DFT results

Calculations on an O atom (bonded to 1 In and 2 Ga; 3.89 Å from the defect) at an O vacancy holding two H (charge 0; as two H on metals; the missing O was bonded to 4 In; nearest metals In at 2.1 Å, In at 2.2 Å, In at 2.5 Å, In at 2.5 Å and Ga at 3.6 Å) in amorphous In-Ga-Zn oxide (In:Ga:Zn = 3:1:2) with LAK on r2SCAN geometries (remark: such values missed their lab check; a learned potential made the glass) yield a quadrupole coupling C_Q of ¹⁷O of 4.53 MHz.
Calculations on an O atom (bonded to 1 In, 1 Ga and 1 Zn; 2.38 Å from the defect) at an O vacancy with one H 2.5 Å away (charge -1; as H on metal; the missing O was bonded to 2 In, 1 Ga and 1 Zn; the metals nearest to the vacant site are In at 1.6 Å, Ga at 1.7 Å, Zn at 2.3 Å, In at 2.6 Å and In at 3.5 Å) in a-InGaZnO (In:Ga:Zn = 2:3:1) with HSE06 on r2SCAN geometries (remark: such values missed their lab check; a learned potential made the glass; metals trap two of the electrons, and in HSE06 such forms are almost never as stable as charge +1) yield a quadrupole coupling C_Q of ¹⁷O of 5.23 MHz.
Calculations on an O atom (bonded to 2 In, 1 Ga and 1 Zn at 1.89 to 2.28 Å) in a-InGaZnO (In:Ga:Zn = 3:2:1) (defect-free, quenched sample 5) with LAK on r2SCAN geometries (remark: such values missed their lab check; a learned potential made the glass) yield a quadrupole coupling C_Q of ¹⁷O of -2.46 MHz.
Calculations on an O atom (bonded to 2 In and 2 Zn at 1.89 to 2.26 Å) in a-InGaZnO (In:Ga:Zn = 2:1:3) (defect-free, quenched sample 3) with LAK on r2SCAN geometries (remark: such values missed their lab check; a learned potential made the glass) yield a quadrupole coupling C_Q of ¹⁷O of 0.95 MHz.
With HSE06 on r2SCAN geometries, we obtain for an O atom (bonded to 3 Ga; 3.30 Å from the defect) at an O vacancy with one H 3.1 Å away (charge -1; as H on metal; the missing O was bonded to 1 Ga and 2 Zn; the metals nearest to the vacant site are Zn at 1.6 Å, Ga at 1.6 Å, Zn at 2.2 Å, Zn at 2.6 Å and In at 3.3 Å) in a-InGaZnO (In:Ga:Zn = 2:1:1) (remark: such values missed their lab check; a learned potential made the glass; the structure isn't a minimum in HSE06; it may ionize in a larger cell; metals trap two of the electrons, and in HSE06 such forms are almost never as stable as charge +1) a quadrupole coupling C_Q of ¹⁷O of 4.52 MHz.
Calculations on an O atom (bonded to 3 In and 1 Zn at 1.99 to 2.23 Å) in a-In-Zn-O (cation ratio In:Zn = 2:1) (defect-free, quenched sample 6) with r2SCAN with semicore states (remark: such values missed their lab check; a learned potential made the glass) yield a quadrupole coupling C_Q of ¹⁷O of 3.59 MHz.
Calculations on an O atom (bonded to 4 In at 2.10 to 2.44 Å) in a-In-Ga-O (cation ratio In:Ga = 3:1) (defect-free, quenched sample 7) with r2SCAN with semicore states (remark: such values missed their lab check; a learned potential made the glass) yield a quadrupole coupling C_Q of ¹⁷O of 2.85 MHz.
Calculations on an O atom (bonded to 2 In and 2 Zn at 2.03 to 2.25 Å) (the higher in coupling of 2 such) in amorphous In-Zn oxide (In:Zn = 5:1) (defect-free, quenched sample 5) with LAK on r2SCAN geometries (remark: such values missed their lab check; a learned potential made the glass) yield a quadrupole coupling C_Q of ¹⁷O of 3.15 MHz.